- S-decorated O vacancy near the interface of amorphous Al2O3 on amorphous In3GaZn2O8, at a depth of 0.4 Å in amorphous Al2O3 from interface 1: r²SCAN (remark: one site in one model; one charge is only metastable; the glass itself may hold the carrier; the passivant doesn't stay bonded at the defect; includes a wider rearrangement of the stack; its depth differs with its charge; the same calculation in HSE06 missed its lab check) transition level above valence band of amorphous In3GaZn2O8 (+5/+4) 0.05 eV
- C1 Hf1 (#225), vacancy-mediated migration of Ta, Hf-site substitutional–vacancy pair, vacancy also on the Hf site: RPBE on r2SCAN geometries (remark: not checked against measurements) solute-vacancy binding energy (positive if they attract) 0.19 eV